## Ru in P63/mmc, free-standing 1.17 nm thick (10-10) film, 10 atomic layers, both faces Ru-terminated and cut 0.78 Å above the next layer, with 8.7 N atoms/nm² adsorbed in an ordered layer on the top face
RPBE on rescaled r2SCAN geometries results
remark: this method missed its lab check on elements' work functions
work function (mean of the top and bottom faces): 5.09 eV

## clean TiN(100) surface after uptake of 2.8 H atoms/nm², A = 0.71 nm² per surface cell
r2SCAN+rVV10 results
work function: 4.44 eV
change in work function from the unmodified surface: 1.63 eV

## an adlayer of NH2 on Si-terminated Mo5Si3(110), 1.01 nm² cell
rev-vdW-DF2 results
remark: the surface itself rearranges
work function (9.9 per nm²): 2.88 eV
mean Bader charge per adsorbate (9.9 per nm²): -0.66 e
work function (11.9 per nm²): 2.66 eV
mean Bader charge per adsorbate (11.9 per nm²): -0.67 e
work function (13.9 per nm²): 2.51 eV
mean Bader charge per adsorbate (13.9 per nm²): -0.71 e

## C/MoSi2(10-11) (atomic adlayer, Si-terminated hexagonal-phase substrate), lateral cell area: 1.07 nm²
rev-vdW-DF2 results
remark: the surface itself rearranges
work function (3.7 per nm²): 4.62 eV
mean Bader charge per adsorbate (3.7 per nm²): -2.28 e
work function (5.6 per nm²): 4.95 eV
mean Bader charge per adsorbate (5.6 per nm²): -2.28 e
work function (7.5 per nm²): 4.60 eV
mean Bader charge per adsorbate (7.5 per nm²): -2.19 e

## Ir in Fm-3m, free-standing 0.63 nm diameter [110] nanowire, 6 atoms per repeat
RPBE on rescaled r2SCAN geometries results
remark: this method missed its lab check on elements' work functions; the relaxation wasn't fully converged
work function: 5.00 eV

## epitaxial V strained to the in-plane lattice of Ir(110), film thickness of 3 monolayers
r2SCAN+rVV10 results
work function: 3.96 eV
shortest distance from the first layer to substrate Ir: 2.52 Å
Bader charge per atom of the first layer: 0.79 e
magnitude of the top layer's Hirshfeld spin moment per atom: 1.85 μB
top layer's d-band centre relative to the Fermi level: 0.80 eV

## SiH(ads) on NiSi(111), mixed Ni–Si termination, lateral cell area: 1.16 nm²
rev-vdW-DF2 results
work function (10.4 per nm²): 4.76 eV
mean Bader charge per adsorbate (10.4 per nm²): 0.09 e
work function (12.1 per nm²): 4.56 eV
mean Bader charge per adsorbate (12.1 per nm²): 0.06 e

## one K atom on a free-standing octahedral (1T) TiS2 monolayer missing one S atom from the upper face and a nearest S atom from the lower face, adsorption site, 46-atom periodic sheet
r2SCAN+rVV10 results
work function (on the atom's side): 4.54 eV